Computed values

[PBEsol (partly with r²SCAN force constants) + T-matrix and Boltzmann transport] zinc-blende SiC, Sc atom occupying a C lattice site (Sc_C), q = +1, Sc relaxed into a vacancy–Sc_i-like complex, phonon–electron scattering omitted, n_def = 1 × 10^20 cm^-3 (remark: the same calculation in r2SCAN missed its lab check on dopants that give free carriers; may not be converged in the phonon mesh; from a small supercell, whose images affect the defect strongly): lattice thermal conductivity at room temperature with defect scattering from the mass difference only = 298 W/mK
[PBE0-D3(BJ)] gaseous HfCp(OMe)3: molecular dipole moment = 1.31 D, HOMO energy level = -6.97 eV, calculated energy difference between the LUMO and the HOMO = 6.74 eV, zero-point vibrational energy = 546.5 kJ/mol, standard molar entropy at 298 K = 551 J/(mol K), harmonic wavenumber of the strongest infrared band = 1221 cm-1
[ωB97X-D3(BJ)] product-side complex on the gas-phase ligand-exchange pathway from RhCl₃ + BH₃ to RhHCl₂ + BH₂Cl, spin singlet: r_Rh–Cl (bond cleaved in the reaction) = 3.56 Å, Mayer bond order of the reaction's scissile Rh–Cl bond = 0.05, r_B–H (bond cleaved in the reaction) = 2.07 Å, Mayer bond order of the reaction's scissile B–H bond = 0.13, distance between the Rh and H atoms that become bonded in the reaction = 1.50 Å, bond order (Mayer) of the Rh–H bond formed on going from reactants to products = 0.81
[rev-vdW-DF2 on r²SCAN+rVV10 geometries] glassy ZrO₂, reaction Zr-O + H2O → Zr-OH + H-O of one molecule with one Zr-O bond, for one 1.99 Å Zr–O bond chosen for its low-energy transition state, attacked Zr coordinated by 6 O, leaving O by 2 Zr, Zr–O–Zr angle 119° (remark: barely checked against measurements; a learned potential made the glass; other bonds change too; probably about 0.2 eV too low, to judge by coupled cluster on molecules; the search is unsure in glasses with a metal; the attacked bond doesn't fully break): saddle-point energy (isolated molecule + pristine glass taken as zero) = -0.18 eV, reaction barrier measured from the molecule's most stable state beside the bond = 0.17 eV
[DD-r²SCAN] InGaZnO4 in P2/m, Li on Zn's site next to a vacancy of In, with its cations ordered, on the In site with 6 O neighbours at a mean 2.19 Å, net spin 3 μB at charge +1 and 2 μB at charge 0 (remark: the same atoms are lower as another defect): configuration coordinate displacement ΔQ for the +1/0 transition = 3.23 amu^½ Å, maximum ionic displacement between the +1 and 0 charge states = 0.20 Å
[CCSD(T) with measured sublimation enthalpies] reaction Rh(acac)(cod)(g) + 3/2 CH3CH(CH3)OH(g) → Rh(s) + 3/2 CH3C(CH3)O(g) + CH2CO(g) + 5 C2H4(g) + CO(g), acac: acetylacetonate, cod: 1,5-cyclooctadiene: ΔH_rxn(298 K) = 4.80 eV
[harmonic transition-state theory on r²SCAN+rVV10//rev-vdW-DF2] reaction Ti(N(CH3)2)Cl2* → Ti(N(CH3)2)Cl* + Cl* on Al-terminated Al3Ti(110) (remark: the same calculation in rev-vdW-DF2 missed its lab check on barriers; may include the slab's own magnetism; the program warned about an electronic state): log₁₀(k_−1/s⁻¹), reverse step, per site with θ = 1 for each reacting adsorbate, T = 300 °C = 11.5
[HSE06 hybrid DFT] defective WZ Al₀.₈₃Sc₀.₁₇N ([V_cation] = 4.17% of cation sites, [V_N] = 4.17% of N sites, mutually compensating), zero external stress, random alloy modelled by one Al₃₈Sc₈N₄₆ SQS: low-frequency dielectric constant for E ⊥ c, clamped cell = 8.54, εzz (static, z ∥ c) at constant strain = 12.39
[PBEsol ΔSCF on r²SCAN+rVV10 geometries] clean W(110) surface, Cl atom (bonded to 3 W of the surface; one of 2 alike) of the adsorbed product of the step MoCl4* → MoCl3* + Cl* (earlier: MoCl5 dissociates at its bond to Cl), areal coverage of 0.88 per square nanometer (remark: its lab check passed, but had no case like this; the product may have lower forms): Cl 2p3/2 binding energy (referenced to the Fermi level, calibrated to one measured line) = 199.55 eV
[optB88-vdW//rev-vdW-DF2] the reaction C6H6* → cyclo[CCHCHCHCHCH]* + H* on Si-terminated C54-TiSi2(111) precovered with 18.4 Si per nm², 1.36 nm² cell (remark: the same calculation in rev-vdW-DF2 missed its lab check on clean surfaces' barriers; the surface itself rearranges; the layer rearranges into a lower form than its reference; the layer is metastable; only an estimate, as no saddle converged): transition-state level on the energy profile, with the gas-phase reactant as zero = -0.13 eV
[r²SCAN+rVV10] HfO₂ (amorphous, 6.7 surface OH per nm²), surface Hf atom (bonded to 6 O, and to S of the adsorbate; 3.3 Å below the adsorbate-free surface's top heavy atom) beside intact adsorbed EtSH, areal coverage of 0.84 per square nanometer (remark: one small patch, and a learned potential made the glass): shortest Hf–O bond = 1.99 Å, longest Hf–O bond length = 2.26 Å, bond length between surface Hf and adsorbate S = 2.97 Å
[LAK on r²SCAN geometries] amorphous In-Ga-O with In:Ga = 3:1, In atom (bonded to 5 O; to 6 O without the defect; 3.22 Å from the defect) at interstitial H (charge -1; as H on metal; nearest metals In at 1.8 Å, In at 1.9 Å, Ga at 3.1 Å, In at 3.2 Å and In at 3.4 Å) (remark: such values missed their lab check, which had only other elements; a learned potential made the glass; usually not the lowest form at this charge; includes a lasting rearrangement of the glass; the sign means little, as η is near 1): indium-115 quadrupolar coupling C_Q = -165 MHz
[r²SCAN+rVV10//rev-vdW-DF2] reaction Ru(EtCp)(dmpd)* → Ru(dmpd)* + (EtCp)* on Ru(0001) precovered with 1.3 (EtCp) per nm², 1.59 nm² cell, dmpd: 2,4-dimethylpentadienyl (remark: the same calculation in rev-vdW-DF2 missed its lab check on clean surfaces' barriers; DFT didn't follow the whole path; the saddle is mainly another motion than the bond's breaking): barrier height from the adsorbed reactant to the transition state = 1.24 eV
[r²SCAN+rVV10] tetragonal P4mm BaTiO₃(001) ferroelectric capacitor with Pd(001) electrodes under short-circuit boundary conditions, 17 cation planes thick, ending in TiO2, fcc Pd strained to fit the film, abrupt single-domain model, planes counted from the interface that the polarization points away from (remark: not checked against measurements): local cation–anion polar displacement normal to the interface at cation plane 13 = 0.10 Å, local cation–anion polar displacement normal to the interface at cation plane 14 = 0.08 Å, local cation–anion polar displacement normal to the interface at cation plane 15 = 0.09 Å, local cation–anion polar displacement normal to the interface at cation plane 16 = 0.08 Å, local cation–anion polar displacement normal to the interface at cation plane 17 = 0.09 Å
[transition-state theory on r²SCAN+rVV10] amorphous MoO₃ with 4.1 OH/nm² (model of the native oxide on Mo), reaction OH* + H2 → H* + H2O, in-plane cell area 1.46 nm², pressure of the gas 10 Pa (remark: not checked against measurements; one patch of a glass that a learned potential made; other bonds change too): activation energy from the local Arrhenius slope for gaseous product desorption at 250 °C = 0.79 eV, log10 of the prefactor of desorption of the gaseous product in s⁻¹ at 250 °C = 16.9, log10 k in s⁻¹ for the product desorption step at 250 °C = 9.3
[GGA-PBEsol] α-PbO2-type TiO2 with 2 Ca for Ti and 2 O vacancies in 8 formula units, lowest arrangement found, stress-free (remark: the same calculation in r2SCAN+rVV10 missed its lab check; the rutile cell is probably only metastable; the rutile cell is partly reconstructed; the α-PbO2-type cell is probably only metastable; the α-PbO2-type cell is partly reconstructed; these methods wrongly put other TiO2 phases below rutile; the α-PbO2-type cell's phonons weren't tested): energy relative to rutile = -80.7 meV per formula unit
[binary-encounter-Bethe (BEB) theory on Hartree-Fock orbitals with an ωB97M-V threshold] gaseous MoO2HCl, name: chlorohydridodioxomolybdenum (remark: not checked against measurements; Hartree-Fock's electronic state may differ from DFT's): maximum total electron-impact ionization cross section = 9.44 Å², electron energy at the ionization cross section maximum = 86 eV
[HSE06 on r²SCAN geometries] amorphous Ga-Zn oxide (Ga:Zn = 2:1), Zn atom (neighbours O at 1.89, 1.96 and 2.19 Å; nearest metal Ga at 2.52 Å; 4.31 Å from the defect) with the most spin in its sphere at an O vacancy holding one H (charge 0; as H on metal; the missing O was bonded to 3 Ga; nearest metals Ga at 1.5 Å, Ga at 2.0 Å, Ga at 2.7 Å, Zn at 2.8 Å and Zn at 3.4 Å) (remark: a learned potential made the glass; this form is never the stable one in HSE06): atomic s spin population ρs in the PAW sphere = 0.122 electrons, np↑ − np↓ within the atomic PAW sphere = 0.075 electrons, d component of the site-projected spin magnetisation (PAW sphere) = -0.002 electrons
[optB88-vdW//rev-vdW-DF2] CH₂C(O)CHC(O)O* fragmentation step giving CH₂C(CH)O* + CO₂* on an Cu(111) slab (remark: the same calculation in rev-vdW-DF2 missed its lab check): barrier height from the adsorbed reactant to the transition state = 1.06 eV
[RPBE ΔSCF on r²SCAN+rVV10 geometries] clean Co(0001) surface, C atom (in CH3In; bonded to 3 H and In) of reacted InMe3 (split into CH3In (on Co) and 2 × CH3 (on Co)), areal coverage of 1.19 per square nanometer (remark: its lab check passed, but had no case like this; other products may be lower; the hole is probably overscreened in this small cell; a charge-transfer final state, so the main line may lie higher): C 1s binding energy (referenced to the Fermi level, calibrated to one measured line) = 284.01 eV
[ωB97M-V with measured sublimation enthalpies and rev-vdW-DF2's formation energy of the solid] the reaction NiCp2(g) + Si2H6(g) → NiSi2(s) + 2 CpH(g) + 2 H2(g) (remark: this method missed its lab check): ΔH_rxn(298 K) = -2.31 eV
[optB88-vdW//r²SCAN+rVV10] AlN(0001) with θ(NH₂) = 0.75 and θ(NH₃) = 0.25 per top-layer Al atom, reaction N-H* + RuCpEt(CO)2 → N-Ru(C5H5)(CO)2* + C2H6 (RuCpEt(CO)2 = dicarbonyl(cyclopentadienyl)(ethyl)ruthenium), slab cell with a surface area of 1.00 nm² (remark: r2SCAN+rVV10 missed its lab check on barriers; a lower path may exist; the polar slab has an unscreened field): barrier height measured from the adsorbed state = 2.82 eV, ETS relative to the separated reactants = 2.08 eV
[r²SCAN-D4/SMD//B3LYP-D4] the aqueous cleavage of the Si-N bond of Si(NH2)2-NH in the ring Si(NH2)2NH(SiH2NH) (a cluster model of silicon nitride) by water (helped by H3PO4), 3 further explicit waters, etchant at 1 mol/L, associative path (remark: this method missed its lab check): ΔGRC relative to isolated reactants (T = 25 °C) = -3.5 kJ/mol, free energy of the Si–O bond-forming transition state TS1 relative to the isolated reactants at 25 °C = 6.6 kJ/mol, ΔG for forming the first intermediate, an adduct, from the separate reactants at 25 °C = -42.8 kJ/mol, ΔG(TS2, 2 H transfers) vs. separated reactants at 25 °C = -48.5 kJ/mol, ΔG of the second intermediate vs. separated reactants (adduct, 25 °C) = -91.1 kJ/mol, Gibbs free energy change at 25 °C from the separated reactants to the third transition state (2 H transfers) = -73.8 kJ/mol
[PBE0-D3(BJ)/SMD//B3LYP-D4] aqueous oxidation of the Si-H bond of Si(AsH2)(SiH3)(OH)-H (a cluster model of silicon with arsenic) by H2O2, 1 M etchant plus 3 more explicit water molecules, one-step oxidation channel, not the lowest channel identified (remark: this method missed its lab check): effective activation Gibbs energy at 25 °C (maximum rise above the lowest preceding minimum, reactants included) = 126.0 kJ/mol
[r²SCAN + spin-orbit coupling + Boltzmann transport with a constant mean free path] cubic PdAsSe in P2₁3, after r2SCAN structural relaxation (remark: not checked against measurements): [ρ(B) − ρ(0)]/ρ(0) (orbital, B ⊥ J, mean of three axes, Bλ = 100 T nm) = 1.7 %, [ρ(B) − ρ(0)]/ρ(0) (orbital, B ⊥ J, mean of three axes, Bλ = 1000 T nm) = 45 %, longitudinal orbital magnetoresistance Δρ/ρ at Bℓ = 100 T nm, averaged over three axes = 0.57 %, longitudinal orbital magnetoresistance Δρ/ρ at Bℓ = 1000 T nm, averaged over three axes = 13 %
[r2SCAN meta-GGA] Ge, defect pair of C at a substitutional site and F at an interstitial site (C_Ge–Fᵢ), expt. lattice, Q = -1 (remark: such values missed their lab check; one k-point can split like atoms by about 0.3 eV): Ge 2p XPS binding energy shift from the pristine host (initial-state approximation, one atom 4.3 Å away from the defect center) = -0.26 eV, Ge 2p core-electron binding energy shift ΔCEBE referenced to defect-free bulk (initial-state model, mean of 2 atoms at a distance of 4.9 Å from the defect centre) = -0.12 eV
[DFT-LDA] Ge-alloyed polar Pca2₁ Hf₀.₅Zr₀.₅O₂ with Ge on 6.25% of cation sites, (001) layer strained biaxially by -3%, random alloy modelled by a single Hf₁₅Zr₁₅Ge₂O₆₄ SQS, no domain walls, long axis as 1 and polarization direction as 3, fluorite taken as the nonpolar reference (remark: not checked against measurements; functionals disagree widely): piezoelectric stress coefficient e33 = -0.81 C/m2
[r2SCAN meta-GGA] GaN, defect pair of the Ga vacancy and F at an interstitial site (V_Ga–Fᵢ), in the q = -2 charge state: q_Bader(Ga) for one atom 3.2 Å from the defect center = 1.62 e, mean Bader charge per atom for 3 Ga atoms lying 3.3 Å from the defect center = 1.61 e, mean Bader charge per atom for 2 N atoms lying 3.3 Å from the defect center = -1.61 e, mean Bader charge per atom for 2 Ga atoms lying 3.6 Å from the defect center = 1.62 e, mean Bader charge per atom for 2 Ga atoms lying 3.9 Å from the defect center = 1.62 e
[HSE06 (partly with r²SCAN force constants) + T-matrix and Boltzmann transport] zinc-blende GaP in F-43m, interstitial H, charge +1, no free-carrier scattering, 1e20 defects/cm³ (remark: the same calculation in r2SCAN missed its lab check on dopants that give free carriers; the defect's scattering is probably a little low; rough, as an atom is too loosely held to be harmonic): lattice thermal conductivity κL at room temperature with the defect modeled as a massless force-constant perturbation = 36.4 W/mK
[PBEsol ΔSCF on r²SCAN+rVV10 geometries] β-Si3N4(0001) with 6.0 NH2 and 6.0 NH per nm², C atom (in C6H20N4Ta; bonded to 3 H and N; one of 6 alike) of the adsorbed product of the step N-Ta(NMe2)4* + NH3 → N-Ta(NH2)(NMe2)3* + HNMe2 (earlier: Ta(NMe2)5 binds at N-H and loses NMe2 as HNMe2), coverage 0.67 per nm² (remark: not checked against measurements; the product may have lower forms): core-level C 1s binding-energy shift (relative to C bonded to 3 H and N in gaseous Ta(NMe2)5) = -0.86 eV
[optB86b-vdW on r²SCAN geometries] cubic RuTi in Pm3̄m, Mo diffusion by exchange with a vacancy, on the Ti sublattice, in a pair with one Ti vacancy (remark: the same calculation in r2SCAN missed its lab check): Ea for diffusion at constant cv = 2.93 eV
[HISS] diamond cubic Si in Fd-3m, Sn on Si's site next to interstitial H, net spin 1 μB at charge 0 and 0 μB at charge -1 (remark: one charge is never the lowest (negative U); such values missed their lab check): PL FWHM (0 K, electron capture, initial charge 0) = 0.13 eV, photoluminescence linewidth at 0 K for recombination of a valence-band hole with the defect in charge state -1 = 0.11 eV